Simulation summary

Calculations on SrBaNH (space group #160) with PBEsol yield a cell volume per atom of 21.1 A^3/atom.
With r²SCAN+D3(BJ), we obtain for HfSnS4 (space group #10) a cell volume per atom of 22.9 A^3/atom.
With PET-OMat-S (machine-learned potential), we obtain for Mg2Sc6Fe3Co (space group I4mm) a cell volume per atom of 18.0 A^3/atom.
Calculations on BaAuCd3 (space group #107) with MS0 yield a cell volume per atom of 26.8 A^3/atom.
With LDA, we obtain for CaPdCu4 (space group #216) a cell volume per atom of 13.6 A^3/atom.
With LDA, we obtain for SrSnWO6 (space group #149) a cell volume per atom of 14.1 A^3/atom.
With r2SCAN, we obtain for Ga2Al2N3P (space group #156) (-0.8% biaxial strain parallel to (0001)) a cell volume per atom of 12.6 A^3/atom.
With PBEsol, we obtain for Zn3HgTe4 (space group #160) a cell volume per atom of 29.5 A^3/atom.
Calculations on PbSiP2 (space group #122) with PET-OMAD-S (machine-learned potential) yield a cell volume per atom of 22.0 A^3/atom.
With TM, we obtain for Mg2ZnS3 (space group P-3m1) a cell volume per atom of 16.8 A^3/atom.
With r2SCAN, we obtain for Cd2Mg2S3Se (space group #25) (under 1 GPa pressure) a cell volume per atom of 24.4 A^3/atom.
With AM05, we obtain for trirutile MgBi2O6 (-1% biaxial strain parallel to (001)) a cell volume per atom of 12.8 A^3/atom.
With HSE06, we obtain for MgLaScCd (space group #44) a cell volume per atom of 26.9 A^3/atom.
Calculations on SrPdF6 (space group #225) (+3% biaxial strain parallel to (001)) with PET-MAD-S 1.6 (machine-learned potential) yield a cell volume per atom of 21.1 A^3/atom.
Calculations on Ag2Se3Mo3O16 (space group #5) with PBEsol yield a cell volume per atom of 13.8 A^3/atom.
With vdW-DF2, we obtain for PdCuSc2 (space group #225) a cell volume per atom of 18.8 A^3/atom.